| crystal | case | functional | remark | maximum energy along the proposed reaction path, relative to the gas-phase reactant [eV] |
|---|---|---|---|---|
| AlI3* → AlI2* + I* on Mo(321) | - | RPBE//rev-vdW-DF2 | it probably has a faster way to split; no saddle, as the path falls straight to the products; a reactant or product has no intact minimum; further bonds break past the saddle | -3.44 |
| O loss from adsorbed O3 to give O2* and O* on Ru(0001) after preadsorption of 1.9 C5H5 per nm² | surface cell area 1.59 nm² | r2SCAN+rVV10//rev-vdW-DF2 | the same calculation in rev-vdW-DF2 missed its lab check on clean surfaces' barriers; no saddle, as the path falls straight to the products; a reactant or product has no intact minimum | -4.17 |